Computed values

Al$_2$SeS$_2$ (space group I4$_1$md)
functional: r²SCAN
high-frequency dielectric constant ε$_∞$ (r2SCAN): 4.41

chalcopyrite CdSiAs$_2$ (space group I$\bar{4}$2d)
functional: r²SCAN
high-frequency dielectric constant ε$_∞$ (r2SCAN): 11.40
observed: electronic permittivity = 11.6 (in the basal plane)

Mg$_2$HgS$_3$ (space group Cmc2$_1$)
functional: r²SCAN
high-frequency dielectric constant ε$_∞$ (r2SCAN): 4.79

Sr14Nb6O29 (space group P1)
functional: r²SCAN
high-frequency dielectric constant ε$_∞$ (r2SCAN): 3.72

Cu₂MgSiTe₄ (space group I4̄2m)
functional: r²SCAN
high-frequency dielectric constant ε$_∞$ (r2SCAN): 9.25

BaTe3O7 (space group P21/c)
functional: r²SCAN
high-frequency dielectric constant ε$_∞$ (r2SCAN): 4.09

Ca$_2$Sb$_2$O$_7$ (space group Imma)
functional: r²SCAN
high-frequency dielectric constant ε$_∞$ (r2SCAN): 3.66

clinopyroxene-type LiVO$_3$
functional: r²SCAN
high-frequency dielectric constant ε$_∞$ (r2SCAN): 3.66

YSbSe3 (space group P21/m)
functional: r²SCAN
high-frequency dielectric constant ε$_∞$ (r2SCAN): 8.55

Li$_2$ZnS$_2$ (space group P3m1)
functional: r²SCAN
high-frequency dielectric constant ε$_∞$ (r2SCAN): 4.74

NaLiTe (space group Pnma)
functional: r²SCAN
high-frequency dielectric constant ε$_∞$ (r2SCAN): 4.91

chalcopyrite CuGaSe2 (space group I-42d)
functional: r²SCAN
high-frequency dielectric constant ε$_∞$ (r2SCAN): 9.49
observed: electronic permittivity = 7.3 (chalcopyrite, from refractive index squared)

Mg2Ga2Se5 (space group P-3m1)
functional: r²SCAN
high-frequency dielectric constant ε$_∞$ (r2SCAN): 6.43

CaMg$_2$N$_2$ (space group P$\bar{3}$m1)
functional: r²SCAN
high-frequency dielectric constant ε$_∞$ (r2SCAN): 5.16

Ba$_2$HfO$_4$ (space group I4/mmm)
functional: r²SCAN
high-frequency dielectric constant ε$_∞$ (r2SCAN): 4.07

Ge8Se7S (space group P-1)
functional: r²SCAN
high-frequency dielectric constant ε$_∞$ (r2SCAN): 12.39

Cd2GeSe4 (space group I-42m)
functional: r²SCAN
high-frequency dielectric constant ε$_∞$ (r2SCAN): 6.25

ZnSe
functional: r²SCAN
high-frequency dielectric constant ε$_∞$ (r2SCAN): 6.40
observed: electronic permittivity = 5.75 (zinc blende)

Na$_2$Mg$_2$Si$_5$O$_{13}$ (space group C2/m)
functional: r²SCAN
high-frequency dielectric constant ε$_∞$ (r2SCAN): 2.50

LaBO3 (space group Pnma)
functional: r²SCAN
high-frequency dielectric constant ε$_∞$ (r2SCAN): 3.61

Sc3GaO6 (space group R-3)
functional: r²SCAN
high-frequency dielectric constant ε$_∞$ (r2SCAN): 4.18

TiFeCoAl (space group F$\bar{4}$3m)
functional: r²SCAN
high-frequency dielectric constant ε$_∞$ (r2SCAN): 35.55

BaPo (space group Fm-3m)
functional: r²SCAN
high-frequency dielectric constant ε$_∞$ (r2SCAN): 6.10

Ag$_2$CdSiTe$_3$S (space group Cm)
functional: r²SCAN
high-frequency dielectric constant ε$_∞$ (r2SCAN): 8.40